the elementary step AlH(CH₃)₂Br* → AlH(CH₃)₂* + Br* on the Al-terminated (110) surface of γ-TiAl was studied in optB88-vdW//rev-vdW-DF2 (remark: this method puts whole depositions too far uphill; a bond is so stretched that an adsorbate may be little more than its pieces), where its reaction energy (each species adsorbed separately) equals 0.04 eV. Within rev-vdW-DF2//r2SCAN+rVV10, the reaction [C2H3O2]* + Ta(NMe2)5 → NMe2* + [C2H3O2]Ta(NMe2)4 (Ta(NMe2)5 = pentakis(dimethylamido)tantalum) at a full inhibitor layer of acetic acid (bound by AcOH + OH* → C2H3O2* + H2O; 3.4 per nm²) on amorphous SiO2 with 4.1 OH per nm² (1.45 nm² cell) (remark: not checked against measurements; one patch of a glass that a learned potential made; the slab has a lower form) is found to have a reaction energy (from the separated reactants to the adsorbed products) of -1.45 eV and a reaction energy (from the separated reactants to the separated products) of -0.79 eV. Within optB88-vdW//rev-vdW-DF2, the reaction CHNH* → CH* + NH* on Ru(10-15) (remark: not checked against measurements) is found to have a reaction energy (each species adsorbed separately) of -0.55 eV. The etch step *NbF3 + *F → NbF4(g) (the Nb is an adatom, and takes F from the terrace) on Nb(110) with a terrace F coverage of 0.8 nm⁻² (periodic surface cell, 1.23 nm² in area) was studied in r2SCAN+rVV10 (remark: not checked against measurements), where its reaction energy (to the adsorbed products, before desorption) equals 0.59 eV and its reaction energy (to the adsorbed product in its lowest form found) equals 0.09 eV. SiI* → I* + Si* on Mo(110) was studied in r2SCAN+rVV10//rev-vdW-DF2 (remark: not checked against measurements), where its reaction energy (each species adsorbed separately) equals -1.37 eV. the reaction Rh(CH3NC(CH2)NCH3)* → Rh* + CH3NC(CH2)NCH3* on Si-terminated MnP-type RhSi(011) (axes b < a < c) was studied in RPBE//rev-vdW-DF2 (remark: this method puts whole depositions too far uphill), where its reaction energy (each species adsorbed separately) equals 0.72 eV. The reaction SiH4 → SiH3* + H* on amorphous Al2O3 with 7.2 OH per nm² (1.11 nm² cell) was studied in r2SCAN+rVV10 (remark: not checked against measurements; one patch of a glass that a learned potential made; the slab has a lower form), where its reaction energy (from the separated reactants to the adsorbed products, with the surface annealed) equals 0.15 eV. Within RPBE//r2SCAN+rVV10, the etch step *CoI + *I → CoI2(g) (the Co is an adatom, and takes I from the terrace) on Co(0001) with a terrace I coverage of 4.8 nm⁻² (periodic surface cell, 0.84 nm² in area) (remark: not checked against measurements; another form of the site takes a further ligand with no barrier; other bonds change too) is found to have a reaction energy (to the adsorbed products, before desorption) of -0.33 eV. CCHNC(a) → CHC(a) + CN(a), CoSi(100), Co/Si termination was studied in RPBE//rev-vdW-DF2 (remark: not checked against measurements), where its reaction energy (each species adsorbed separately) equals 0.13 eV. Within optB88-vdW//r2SCAN+rVV10, the reaction ZrCl4 → ZrCl3* + Cl* at a full inhibitor layer of aniline (bound by aniline → C6H6N* + ½ H2; 2.0 per nm²) on pristine W(110) (1.48 nm² of surface per supercell) (remark: not checked against measurements; other bonds change too; the reference layer relaxed to a lower form) is found to have a reaction energy (from the separated reactants to the adsorbed products) of -2.08 eV. Within ωB97M-V//r2SCAN+rVV10, the reaction OH* + Hacac → acac* + H2O (Hacac = acetylacetone (enol)) on amorphous HfO2 with 6.7 OH per nm² (1.19 nm² cell) (remark: not checked against measurements; one patch of a glass that a learned potential made) is found to have a reaction energy (from the separated reactants to the adsorbed products) of -1.42 eV, a reaction energy (from the separated reactants to the separated products) of -0.66 eV and a desorption energy of the gaseous product of 0.76 eV. Within rev-vdW-DF2, decomposition of adsorbed CCC to adsorbed C2 and adsorbed atomic carbon on the Rh(211) surface (remark: not checked against measurements) is found to have a reaction energy (each species adsorbed separately) of -0.97 eV. Within rev-vdW-DF2, splitting of chemisorbed AlBr₂Cl into adsorbed AlBr₂ and a chlorine adatom on Al-terminated Al₃Ti(110) (remark: this method puts whole depositions too far uphill) is found to have a reaction energy (each species adsorbed separately) of 0.14 eV. the reaction dmap* → CH3CHCH2N(CH3)CH3* + O* on Al-terminated θ-CuAl2(001) (dmap: 1-dimethylamino-2-propoxide) was studied in RPBE//rev-vdW-DF2 (remark: not checked against measurements), where its reaction energy (each species adsorbed separately) equals -1.37 eV. The reaction Si-Si + H2O → Si-OH + H-Si of one molecule with one Si-Si bond in Si₅₂N₅₆H₁₆ model of Si-rich a-SiN:H with 13% hydrogen content (single reaction site chosen for low ETS, 2.6 Å bond, first shell of attacked Si: 2 N and 2 Si, of leaving Si: 1 N and 3 Si, θ at the leaving atom = 109°, 112° and 126° relative to the bond) was studied in rev-vdW-DF2 on r2SCAN+rVV10 geometries (remark: the same calculation in r2SCAN+rVV10 missed its lab check on reaction energies; the glass is a bond-switching model), where its reaction energy (from the free gas and the empty glass, negative if favourable) equals -0.87 eV. the reaction CH* + O* → OH* + C* on Ir(111) was studied in rev-vdW-DF2 (remark: not checked against measurements), where its reaction energy (each species adsorbed separately) equals 0.73 eV. Within optB88-vdW//rev-vdW-DF2, CHOH* → COH* + H* on Al/Sc-terminated Al₃Sc(111) (remark: not checked against measurements) is found to have a reaction energy (each species adsorbed separately) of 0.51 eV. Within r2SCAN+rVV10//rev-vdW-DF2, CH₃C(CH)NC* dissociation to CH₃C(C)NC* + H* at the (111) surface of nickel (remark: not checked against measurements) is found to have a reaction energy (each species adsorbed separately) of -0.11 eV. Within optB88-vdW//rev-vdW-DF2, Al(CH₃)Cl₂* → Al(CH₃)Cl* + Cl* on Al/Ir-terminated IrAl(110) (remark: this method puts whole depositions too far uphill) is found to have a reaction energy (each species adsorbed separately) of 0.08 eV. the dissociation of Al(CH₃CH(CH₂)CH₃)Cl* into AlCl* and CH₃CH(CH₂)CH₃* on Al/Ni-terminated NiAl(110) was studied in r2SCAN+rVV10//rev-vdW-DF2 (remark: this method puts whole depositions too far uphill), where its reaction energy (each species adsorbed separately) equals 0.51 eV. Within optB88-vdW//rev-vdW-DF2, the reaction Ta(CH3O)2(NH)* → Ta(CH3O)2N* + H* on N-terminated ε-TaN(10-11) (remark: this method puts whole depositions too far uphill) is found to have a reaction energy (each species adsorbed separately) of -0.73 eV. Within optB88-vdW//r2SCAN+rVV10, the reaction OH* + EtOH → OEt* + H2O (EtOH = ethanol) on amorphous MoO3 with 4.1 OH per nm² (a model of molybdenum's native oxide) (1.46 nm² cell) (remark: not checked against measurements; one patch of a glass that a learned potential made) is found to have a reaction energy (from the separated reactants to the separated products) of -0.25 eV. the reaction TiCl4* → TiCl3* + Cl* on Si-terminated C54-TiSi2(111) was studied in RPBE//rev-vdW-DF2 (remark: this method puts whole depositions too far uphill), where its reaction energy (each species adsorbed separately) equals -0.40 eV. Ti(NH₃)I₂* → Ti(NH₂)I₂* + H* on N/Ti-terminated TiN(100) was studied in RPBE//rev-vdW-DF2 (remark: this method puts whole depositions too far uphill), where its reaction energy (each species adsorbed separately) equals -0.30 eV.